DFT results

Q: What does r²SCAN give for CoF3 [Cmmm] (bands: r2scan)?
A: The frontier d-electron bandwidth W is 4.95 eV, the magnitude of the largest tight-binding hopping matrix element of the frontier d bands is 0.501 eV and the energy spread of the frontier d-orbital levels is 2.33 eV.

Q: What does r²SCAN give for Lu2BeO4 [Fddd]?
A: The average volume per atom is 11.6 Å^3/atom.